First-principles data

compound	symmetry	case	method	remark	result
C₁₆N₈H₄₈Br₃Cl	P1	-	LDA	doubtful	hole mass (harmonic mean over directions) 5.783 m_e
wolframite-type MoMgO₄	P2/c	Ga substituting for Mo, 1 in every 4 substituted	r²SCAN	-	net spin moment of the cell 3 μB; largest spin moment on one atom 0.791 μB
Co2Al	I4/mcm	-	PBEsol	-	net moment 0.71 μB per atom
Y₃Cu₂AgAl₃ intermetallic	P6̄	-	r²SCAN	-	volume 19.8 Å³ per atom
ordered Cs₀.₈₇₅Na₀.₁₂₅Te	Cm	-	r²SCAN	doubtful: it includes the strain energy of another functional's geometry	energy of formation -1.01 eV per atom
In₄NP₂As	Pm	neutral As-on-N antisite defect, pure-element reservoirs, 32-atom supercell	BLYP+D3(BJ)	doubtful: it includes the strain energy of another functional's geometry	defect formation energy -0.84 eV
Na2NiO2	Immm	under -0.5% of biaxial strain in the (100) plane (on the ordered crystal's own axes)	HSE06	-	computed widest gap near the Fermi level 3.270 eV; computed gap between filled and empty levels 3.270 eV
Al₇P₄As₃	R3	-	vdW-DF2	-	computed band gap 1.87 eV
Ru4RhPt3	P4mm	(110) surface, 9.5 Å film	HSE06	doubtful: it includes the strain energy of another functional's geometry	surface energy 2.80 J/m²
HfSi₂C₃	Imm2	-	PBEsol	-	volume 11.9 Å³ per atom
palladium gold phosphide Pd₃AuP₈	R3̄	neutral missing Pd atom, calculated in a cell of 24 atoms	vdW-DF-C09	-	density of states within about 0.4 eV of the Fermi level 0.371 states/eV per atom
BaCa3Mg4P4H4	I4mm	-	PET-OMat-S (machine-learned potential)	-	transverse speed of sound in a polycrystal 3.167 km/s; elastic Debye temperature 393.2 K